Computed values

Within r2SCAN+rVV10, the band of the bend of OH bonded to Hf and Si (one mode per cell) at the reacting site after the step O-HfCl3* + tBuOH → O-HfCl2(OtBu)* + HCl (earlier: HfCl4 binds at O-H and loses Cl as HCl) on (101)-oriented alpha-cristobalite SiO2 with 4.9 Q3 Si-OH surface sites per nm² (1.6 nm² per periodic cell) (remark: such values missed their lab check in r2SCAN+rVV10; the product may have lower forms) is found to have a harmonic wavenumber of 1068 1/cm.